When orthorhombic Cd3IBr5 (Pmn21) is calculated with HSE06 with spin-orbit coupling, the Rashba spin-orbit coupling parameter at the bottom of the conduction band in HSE06 is 0.13 eV Å, the fraction of the CBM spin texture along a single axis (HSE06) is 73 %, the HSE06-calculated overall uniaxial share of spin polarisation at the conduction band edge is 72 %, the valley splitting Δv of the valence band edge at the HSE06 level is 0.000 meV and the difference between the minimum direct gap and the fundamental gap (HSE06+SOC) is 0.01 eV.

When rhombohedral Tl5BiGe2I12 (R3) is calculated with HSE06 with spin-orbit coupling, the Rashba spin-orbit coupling parameter at the bottom of the conduction band in HSE06 is 0.60 eV Å, the fraction of the CBM spin texture along a single axis (HSE06) is 41 %, the HSE06-calculated overall uniaxial share of spin polarisation at the conduction band edge is 39 %, the valley splitting Δv of the valence band edge at the HSE06 level is 0.000 meV and the difference between the minimum direct gap and the fundamental gap (HSE06+SOC) is 0.01 eV.

We ran HSE06 with spin-orbit coupling on trigonal PbTeI6 (P312) and found that its Rashba spin-orbit coupling parameter at the bottom of the conduction band in HSE06 is 0.13 eV Å, its Rashba spin-orbit coupling parameter at the top of the valence band in HSE06 is 0.37 eV Å, its HSE06-calculated overall uniaxial share of spin polarisation at the conduction band edge is 53 %, its difference between the minimum direct gap and the fundamental gap (HSE06+SOC) is 0.01 eV, its HSE06-calculated overall uniaxial share of spin polarisation at the valence band edge is 41 % and its valley splitting Δv of the valence band edge at the HSE06 level is 0.000 meV.

When trigonal In3Se2Cl5 (P3) is calculated with HSE06 with spin-orbit coupling, the Rashba spin-orbit coupling parameter at the bottom of the conduction band in HSE06 is 0.18 eV Å, the fraction of the CBM spin texture along a single axis (HSE06) is 50 %, the HSE06-calculated overall uniaxial share of spin polarisation at the conduction band edge is 50 %, the valley splitting Δv of the valence band edge at the HSE06 level is 0.000 meV and the difference between the minimum direct gap and the fundamental gap (HSE06+SOC) is 0.07 eV.

When orthorhombic cesium germanium iodide (CsGeI3) (Pmn21) is calculated with HSE06 with spin-orbit coupling, the Rashba spin-orbit coupling parameter at the bottom of the conduction band in HSE06 is 2.04 eV Å, the fraction of the CBM spin texture along a single axis (HSE06) is 99 %, the HSE06-calculated overall uniaxial share of spin polarisation at the conduction band edge is 88 %, the valley splitting Δv of the valence band edge at the HSE06 level is 0.000 meV and the difference between the minimum direct gap and the fundamental gap (HSE06+SOC) is 0.02 eV.

We ran HSE06 with spin-orbit coupling on orthorhombic LiLaSnSe4 (Ama2) and found that its Rashba spin-orbit coupling parameter at the bottom of the conduction band in HSE06 is 0.09 eV Å, its fraction of the CBM spin texture along a single axis (HSE06) is 95 %, its HSE06-calculated overall uniaxial share of spin polarisation at the conduction band edge is 95 %, its valley splitting Δv of the valence band edge at the HSE06 level is 0.000 meV and its difference between the minimum direct gap and the fundamental gap (HSE06+SOC) is 0.00 eV.

We ran HSE06 with spin-orbit coupling on trigonal Cs3Tl(TeO3)2 (P3m1) and found that its Rashba spin-orbit coupling parameter at the bottom of the conduction band in HSE06 is 0.36 eV Å, its Rashba spin-orbit coupling parameter at the top of the valence band in HSE06 is 0.17 eV Å, its HSE06-calculated overall uniaxial share of spin polarisation at the conduction band edge is 50 %, its difference between the minimum direct gap and the fundamental gap (HSE06+SOC) is 0.00 eV, its HSE06-calculated overall uniaxial share of spin polarisation at the valence band edge is 50 % and its valley splitting Δv of the valence band edge at the HSE06 level is 0.000 meV.

We ran HSE06 with spin-orbit coupling on monoclinic Li15(N3)Te7 (Cm) and found that its Rashba spin-orbit coupling parameter at the bottom of the conduction band in HSE06 is 0.01 eV Å, its valley splitting Δv of the valence band edge at the HSE06 level is 0.000 meV and its difference between the minimum direct gap and the fundamental gap (HSE06+SOC) is 0.00 eV.

When Ga3PTe3 (C2221) is calculated with HSE06 with spin-orbit coupling, the Rashba spin-orbit coupling parameter at the bottom of the conduction band in HSE06 is 1.21 eV Å, the fraction of the CBM spin texture along a single axis (HSE06) is 100 %, the HSE06-calculated overall uniaxial share of spin polarisation at the conduction band edge is 100 %, the valley splitting Δv of the valence band edge at the HSE06 level is 0.000 meV and the difference between the minimum direct gap and the fundamental gap (HSE06+SOC) is 0.01 eV.

When orthorhombic Cs2CaGeI6 (Amm2) is calculated with HSE06 with spin-orbit coupling, the Rashba spin-orbit coupling parameter at the bottom of the conduction band in HSE06 is 0.46 eV Å, the fraction of the CBM spin texture along a single axis (HSE06) is 100 %, the HSE06-calculated overall uniaxial share of spin polarisation at the conduction band edge is 100 %, the valley splitting Δv of the valence band edge at the HSE06 level is 0.000 meV and the difference between the minimum direct gap and the fundamental gap (HSE06+SOC) is 0.03 eV.